Computed values

aqueous [MoO(C2H6O7P2)(OH)(H2O)2], distorted octahedral, doublet, ligand bound by 2 phosphoryl O, protonated at alcohol O and phosphoryl O ×2; ligand, in any protonation state: 1-hydroxyethane-1,1-diphosphonate; ωB97M-V/SMD//B3LYP-D4 with no outer waters; spin population on Mo 1.00